Sr3NbN3 (P63/m) by r2SCAN → shear modulus 20.0 GPa, Young's modulus 54.2 GPa, Poisson ratio 0.35, density 4.46 g/cm³, hydrostatic bulk modulus 61.1 GPa, universal anisotropy index 4.9
PtI2Cl2 (Cmmm) by r2SCAN+rVV10 → shear modulus 14.6 GPa, Young's modulus 37.1 GPa, Poisson ratio 0.27, density 6.21 g/cm³, hydrostatic bulk modulus 25.1 GPa, universal anisotropy index 1.3